Computed values

[PBEsol] hydroxylated (101) face of α-cristobalite SiO₂ with 4.9 OH nm⁻² present as single silanols, band of the bend of OH bonded to Si (mixed with the Si-O stretch of OH bonded to Si; motion of the slab's own bonds; the higher in wavenumber of 2 such; 2 modes per cell) at the reacting site after the step Y-O-H* + HfCl4 → Y-O-HfCl3* + HCl (earlier: YCp3 binds at O-H and loses Cp as CpH, then H2O replaces the grafted group's Cp with OH, releasing CpH (twice)), in-plane cell area of 1.6 nm² (remark: not checked against measurements; another conformer than in r2SCAN+rVV10; one OH had gained or lost an atom beforehand, which the equation doesn't show; the product may have lower forms): out-of-plane IR intensity per cell = 6.1 km/mol
[r²SCAN+rVV10] silicon (100)-(2×1) surface with one OH group and one hydrogen atom per dimer and the groups lined up on one side of the row, band of the Si-O stretch of OH bonded to Si (mixed with the bend of OH bonded to Si; one mode per cell) at the reacting site after the step O-H* + HfCl4 → O-HfCl3* + HCl, in-plane cell area of 1.2 nm² (remark: not checked against measurements; the product may have lower forms): out-of-plane IR intensity per cell = 38 km/mol
[PBEsol] a-Si₃N₄ with 4.3 NH₂ sites/nm² and 4.3 NH sites/nm², band of the rock of NH2 bonded to Si (the lower in wavenumber of 2 such; one mode per cell) at the reacting site after the step N-H* + Hf(NMe2)4 → N-Hf(NMe2)3* + HNMe2, in-plane cell area of 1.2 nm² (remark: not checked against measurements; one small patch, and a learned potential made the glass; the product may have lower forms; rough, from few k-points): per-cell infrared absorption intensity summed over x and y in the surface plane = 320 km/mol
[rev-vdW-DF2] a-HfO₂ with 6.7 surface OH sites per nm², band of the O-H stretch of hydrogen-bonded OH bonded to two Hf (the lower in wavenumber of 2 such; one mode per cell) at the reacting site after the step O-H* + O-HfCl3* → (O)2HfCl2* + HCl (earlier: HfCl4 binds at O-H and loses Cl as HCl), in-plane cell area of 1.2 nm² (remark: not checked against measurements; one small patch, and a learned potential made the glass; the product may have lower forms): out-of-plane IR intensity per cell = 35 km/mol